| Crystal | Symmetry | System | Theory | Remark | Highest phonon wavenumber at q = 0 (without LO–TO splitting) [cm^-1] |
|---|---|---|---|---|---|
| Ta2GeSi3 | Amm2 | - | BLYP | without LO-TO splitting | 298 |
| AlGa₃N₄ | P3m1 | -1.5% uniaxial deformation along [112̄0] | PET-OMAD-S (machine-learned potential) | without LO-TO splitting | 751 |
| Pb₃GeSi₆ | R3m | - | PET-MAD-S 1.6 (machine-learned potential) | without LO-TO splitting | 452 |
| Fe6CoPt | Amm2 | - | PET-OMat-S (machine-learned potential) | without LO-TO splitting | 287 |
| K₂CuBiCl₆ | Fm3̄m | - | DFT-PBEsol | without LO-TO splitting | 290 |
| GaGe | F4̄3m | - | PET-OMAD-S (machine-learned potential) | without LO-TO splitting | 172 |
| PdAuSn8 | C222 | - | PET-MAD-S 1.6 (machine-learned potential) | without LO-TO splitting | 141 |
| MgIn3 | Pm-3m | - | DFT-PBEsol | without LO-TO splitting | 165 |
| MgZnO₂ | P4̄m2 | - | PET-MAD-S 1.6 (machine-learned potential) | without LO-TO splitting | 544 |
| Ru₂NiSi₆ | Immm | - | MACE-MPA-0 (machine-learned potential) | without LO-TO splitting | 413 |
| PNbS4 | I-4 | +1% biaxial strain in the (001) plane | DFT-PBE | without LO-TO splitting | 414 |
| CuAlTe2 | I-42d | -2.4% uniaxial strain along [110] | DFT-PBEsol | without LO-TO splitting | 330 |